First-principles data

Si$_{3}$C$_{2}$Ge (No. 31) | DFT-HSE06 (remark: doubtful: it includes the strain energy of another functional's geometry) | heat of formation: 0.08 eV/atom
Cu$_{5}$Co$_{4}$ (No. 139) | mBEEF (remark: doubtful: it includes the strain energy of another functional's geometry) | heat of formation: 0.10 eV/atom
AlZnV$_{4}$C$_{2}$ (No. 187) | r2SCAN+D3(BJ) (remark: doubtful: it includes the strain energy of another functional's geometry) | heat of formation: -0.53 eV/atom
Pd$_{6}$Pt$_{3}$Al$_{2}$Li (No. 12) | DFT-PBEsol | heat of formation: -0.53 eV/atom
Ca$_{4}$GeTe$_{3}$S$_{2}$ (No. 1) | DFT-PBEsol | heat of formation: -1.46 eV/atom
two-layer pseudowollastonite (calcium metasilicate) | r2SCAN+rVV10 (remark: doubtful: it includes the strain energy of another functional's geometry) | heat of formation: -3.31 eV/atom; vs measured: formation enthalpy = -377.4 kcal/mol (α (pseudowollastonite), 298 K)
VRu3Si2 (P4/mmm) | rMS-RPBEl (remark: doubtful: it includes the strain energy of another functional's geometry) | heat of formation: -0.60 eV/atom
3R-WS2 (R3m) | r2SCAN+D3(BJ) | heat of formation: -0.98 eV/atom; vs measured: WS2 (P63/mmc): formation enthalpy = -259.41 kJ/mol (298 K)
AgCuNiSn (Ama2) | DFT-HSE06 (remark: doubtful: it includes the strain energy of another functional's geometry) | heat of formation: -0.02 eV/atom
Cu$_{3}$Na$_{3}$P$_{2}$Se$_{8}$ (No. 1) | DFT-PBEsol | heat of formation: -0.41 eV/atom
PtAu3 (Pmmm) | DFT-PBEsol | heat of formation: 0.03 eV/atom
CoV$_{7}$ (No. 139) | DFT-PBEsol | heat of formation: -0.10 eV/atom